DFT results

| Crystal | Space group | System | Functional | Remark | Result |
|---|---|---|---|---|---|
| LaNi2AsN | Cmcm, #63 | - | PBEsol+DMFT | - | highest long-lived on-site d-electron moment in the paramagnetic (PM) phase 0.125 μ_B; largest unscreened (instantaneous) d-shell local moment 1.057 μ_B; mass enhancement m*/m 1.417 |
| Ti2Co | I4/mcm, #140 | with the lattice vectors of Zr2Co | PBEsol+DMFT | - | highest long-lived on-site d-electron moment in the paramagnetic (PM) phase 0.297 μ_B; largest unscreened (instantaneous) d-shell local moment 1.681 μ_B; mass enhancement m*/m 1.363 |
| Cd3Mn3S2Se4 | P-3m1, #164 | - | PBEsol+DMFT | not the ground state | highest long-lived on-site d-electron moment in the paramagnetic (PM) phase 4.418 μ_B; largest unscreened (instantaneous) d-shell local moment 4.468 μ_B |
| TbCo2Si2 | I4/mmm, #139 | - | PBEsol+DMFT | - | highest long-lived on-site d-electron moment in the paramagnetic (PM) phase 0.114 μ_B; largest unscreened (instantaneous) d-shell local moment 1.373 μ_B; mass enhancement m*/m 1.228 |
| Sc2RuNi | P4/mmm | - | PBEsol+DMFT | - | highest long-lived on-site d-electron moment in the paramagnetic (PM) phase 0.042 μ_B; largest unscreened (instantaneous) d-shell local moment 1.421 μ_B; mass enhancement m*/m 1.087 |
| Ni3SnN | Pm-3m, #221 | (111) biaxial strain, ε = +3% | PBEsol+DMFT | - | highest long-lived on-site d-electron moment in the paramagnetic (PM) phase 0.079 μ_B; largest unscreened (instantaneous) d-shell local moment 1.019 μ_B; mass enhancement m*/m 1.330 |
| Mo2Si2C | P63/mmc, #194 | - | PBEsol+DMFT | - | highest long-lived on-site d-electron moment in the paramagnetic (PM) phase 0.068 μ_B; largest unscreened (instantaneous) d-shell local moment 1.735 μ_B; mass enhancement m*/m 1.077 |
| La4Pd3O8 | I4/mmm, #139 | (001)-plane biaxial strain: +1.6%, cell clamped out of plane | PBEsol+DMFT | - | highest long-lived on-site d-electron moment in the paramagnetic (PM) phase 0.249 μ_B; largest unscreened (instantaneous) d-shell local moment 0.944 μ_B; mass enhancement m*/m 1.900 |
| Sc3VN4 | Cmmm, #65 | - | PBEsol+DMFT | - | highest long-lived on-site d-electron moment in the paramagnetic (PM) phase 1.147 μ_B; largest unscreened (instantaneous) d-shell local moment 1.952 μ_B; mass enhancement m*/m 2.404 |
| CoInSi | P21/m, #11 | (010) biaxial strain, ε = +2% | PBEsol+DMFT | - | highest long-lived on-site d-electron moment in the paramagnetic (PM) phase 0.112 μ_B; largest unscreened (instantaneous) d-shell local moment 1.335 μ_B; mass enhancement m*/m 1.232 |
| V4N3 | I4/mmm, #139 | with the lattice vectors of Nb4N3 | PBEsol+DMFT | - | highest long-lived on-site d-electron moment in the paramagnetic (PM) phase 1.049 μ_B; largest unscreened (instantaneous) d-shell local moment 2.041 μ_B; mass enhancement m*/m 2.171 |
| Nb4Mo3Ni | Pmmm, #47 | - | PBEsol+DMFT | - | highest long-lived on-site d-electron moment in the paramagnetic (PM) phase 0.185 μ_B; largest unscreened (instantaneous) d-shell local moment 1.736 μ_B; mass enhancement m*/m 1.213 |
| MoSSe | P21/m, #11 | - | PBEsol+DMFT | - | highest long-lived on-site d-electron moment in the paramagnetic (PM) phase 0.009 μ_B; largest unscreened (instantaneous) d-shell local moment 1.721 μ_B; mass enhancement m*/m 1.056 |
| FeNiSb | P-62m | - | PBEsol+DMFT | not the ground state | highest long-lived on-site d-electron moment in the paramagnetic (PM) phase 2.165 μ_B; largest unscreened (instantaneous) d-shell local moment 2.502 μ_B |
| WMo3 | Immm, #71 | - | PBEsol+DMFT | - | highest long-lived on-site d-electron moment in the paramagnetic (PM) phase 0.076 μ_B; largest unscreened (instantaneous) d-shell local moment 1.744 μ_B; mass enhancement m*/m 1.076 |
| Hf3TiCN3 | Pm-3m, #221 | - | PBEsol+DMFT | - | highest long-lived on-site d-electron moment in the paramagnetic (PM) phase 0.212 μ_B; largest unscreened (instantaneous) d-shell local moment 1.473 μ_B; mass enhancement m*/m 1.183 |
| CrCuTe4 | P2/m, #10 | with the lattice vectors of CrAuTe4 | PBEsol+DMFT | - | highest long-lived on-site d-electron moment in the paramagnetic (PM) phase 3.495 μ_B; largest unscreened (instantaneous) d-shell local moment 3.695 μ_B |
| diiron silicide | P-3m1, #164 | (0001) biaxial strain, ε = +0.5% | PBEsol+DMFT | - | highest long-lived on-site d-electron moment in the paramagnetic (PM) phase 2.301 μ_B; largest unscreened (instantaneous) d-shell local moment 2.573 μ_B |
| B2 MnZn | Pm-3m, #221 | with the lattice vectors of MnAl | PBEsol+DMFT | - | highest long-lived on-site d-electron moment in the paramagnetic (PM) phase 3.193 μ_B; largest unscreened (instantaneous) d-shell local moment 3.385 μ_B |
| MoAl5 | P-62m, #189 | - | PBEsol+DMFT | - | highest long-lived on-site d-electron moment in the paramagnetic (PM) phase 0.192 μ_B; largest unscreened (instantaneous) d-shell local moment 1.728 μ_B; mass enhancement m*/m 1.089 |
| Lu2TiCo3 | P2/m, #10 | - | PBEsol+DMFT | - | highest long-lived on-site d-electron moment in the paramagnetic (PM) phase 0.328 μ_B; largest unscreened (instantaneous) d-shell local moment 1.599 μ_B; mass enhancement m*/m 1.539 |
| NiAu5 | Cmmm | - | PBEsol+DMFT | - | highest long-lived on-site d-electron moment in the paramagnetic (PM) phase 0.526 μ_B; largest unscreened (instantaneous) d-shell local moment 1.009 μ_B; mass enhancement m*/m 2.086 |
| VAu5 | P2/m, #10 | (001) biaxial strain, ε = -0.75% | PBEsol+DMFT | - | highest long-lived on-site d-electron moment in the paramagnetic (PM) phase 3.153 μ_B; largest unscreened (instantaneous) d-shell local moment 3.353 μ_B |
| rhodium aluminide | P4/mmm, #123 | with the lattice vectors of AgAl | PBEsol+DMFT | - | highest long-lived on-site d-electron moment in the paramagnetic (PM) phase 0.083 μ_B; largest unscreened (instantaneous) d-shell local moment 1.202 μ_B; mass enhancement m*/m 1.173 |
| D019 Fe3Sn | P63/mmc | -2.4% biaxial strain in the (0001) plane | PBEsol+DMFT | - | highest long-lived on-site d-electron moment in the paramagnetic (PM) phase 1.800 μ_B; largest unscreened (instantaneous) d-shell local moment 2.329 μ_B; mass enhancement m*/m 4.786 |
| MgMnPt2 | Pmmm | - | PBEsol+DMFT | - | highest long-lived on-site d-electron moment in the paramagnetic (PM) phase 3.953 μ_B; largest unscreened (instantaneous) d-shell local moment 4.045 μ_B |
| RbVI3 | P63/mmc, #194 | with the lattice vectors of CsVI3 | PBEsol+DMFT | - | highest long-lived on-site d-electron moment in the paramagnetic (PM) phase 3.004 μ_B; largest unscreened (instantaneous) d-shell local moment 3.090 μ_B |
| Ir2RhAl3 | Cmmm, #65 | (001) biaxial strain, ε = +2% | PBEsol+DMFT | - | highest long-lived on-site d-electron moment in the paramagnetic (PM) phase 0.093 μ_B; largest unscreened (instantaneous) d-shell local moment 1.122 μ_B; mass enhancement m*/m 1.066 |
| Co2TiSi2 | I4/mmm, #139 | with the lattice vectors of Co2HfSi2 | PBEsol+DMFT | - | highest long-lived on-site d-electron moment in the paramagnetic (PM) phase 0.177 μ_B; largest unscreened (instantaneous) d-shell local moment 1.631 μ_B; mass enhancement m*/m 1.290 |
| TiHf3SSe7 | P3m1, #156 | - | PBEsol+DMFT | - | highest long-lived on-site d-electron moment in the paramagnetic (PM) phase 0.039 μ_B; largest unscreened (instantaneous) d-shell local moment 1.443 μ_B |
| rutile NbO2 | P42/mnm | at 2.5 GPa | PBEsol+DMFT | - | highest long-lived on-site d-electron moment in the paramagnetic (PM) phase 0.144 μ_B; largest unscreened (instantaneous) d-shell local moment 1.441 μ_B; mass enhancement m*/m 1.164 |
| Tb2MnCo3Si4 | C222, #21 | - | PBEsol+DMFT | - | highest long-lived on-site d-electron moment in the paramagnetic (PM) phase 0.746 μ_B; largest unscreened (instantaneous) d-shell local moment 2.038 μ_B; mass enhancement m*/m 1.424 |